- RbCdSbBr3Cl3 in P1, [100] axis strained uniaxially by +1.6%: r2SCAN0+SOC calculated energy band gap 4.5 eV
- La2Zn3 in P-3m1: HSE06 calculated energy band gap 0.0 eV
- TlHfS2Cl in P21/m: evGW@r2SCAN calculated energy band gap 3.0 eV
- MgCdInBi in Pmmm, [001] axis strained uniaxially by -1.6%: r2SCAN+SOC calculated energy band gap 0.0 eV
- Ge2Pb7C in R3m: HSEsol calculated energy band gap 0.0 eV
- VCuN in P4/nmm, external pressure of 12 GPa: HSE06 calculated energy band gap 0.0 eV
- ScIn3O4Cl2Br2 in Fmm2: HSE06+D3(BJ) calculated energy band gap 3.9 eV
- ordered SnBeS0.5Se1.5 in P3m1: r2SCAN calculated energy band gap 0.2 eV
- ordered BaHf0.5Zr0.5N2 in I-4: WC calculated energy band gap 2.1 eV
- W3Al5 in Pmmm, lattice parameters set to Nb3Al5 values: HSE03 calculated energy band gap 0.0 eV
- Sn3SSe2 in C2/c, lattice parameters set to Pb3SSe2 values: CAM-B3LYP calculated energy band gap 2.5 eV
- Ag2IrCuAl2 in F222, lattice parameters set to Ru2IrCuAl2 values: HSE06 calculated energy band gap 0.0 eV
- Ti3Au in P4/mmm, -1% biaxial strain in the (001) plane: SCAN calculated energy band gap 0.0 eV [lab value: unstrained Ti3Au (A15, Pm-3n): band gap = 0 eV (a metal, no gap)]
- TiGa2Al in I-4m2, lattice parameters set to ZrGa2Al values: HSE06 calculated energy band gap 0.0 eV
- Ga2Al2BAs5 in R3m: r2SCAN+rVV10 calculated energy band gap 0.4 eV
- MgTi2O4 in Cmcm: PBEsol+DMFT calculated energy band gap 0.0 eV
- In4GaP4Sb in Imm2: N12-SX calculated energy band gap 1.0 eV
- CdMnCr4Se8 in F-43m: PBEsol calculated energy band gap 0.3 eV
- ordered Hf0.25Zr0.25Ti0.5S2 in P3m1, [11-20] axis strained uniaxially by -3%: HISS calculated energy band gap 1.2 eV
- Ag2LaYSe4 in P2/m, on the lattice of Na2LaYSe4: r2SCAN0 calculated energy band gap 3.5 eV
- Sc6Bi3TeSe2 in C2/m: HSE06 calculated energy band gap 0.0 eV
- LaPtAl4Ge2 in R-3m: r2SCAN calculated energy band gap 0.0 eV
- SrIn2P2 in R-3m: CAM-B3LYP calculated energy band gap 3.1 eV
- MgCd2O3 in P-3m1, -0.75% biaxial strain in the (0001) plane: HSE06 calculated energy band gap 2.1 eV